First-principles data

[r2SCAN+rVV10] C7H10N2O5 (P21): number of electrons in occupied 2p states per N atom = 3.5, centre of gravity of the occupied N 2p states with respect to the top of the valence band = -5.16 eV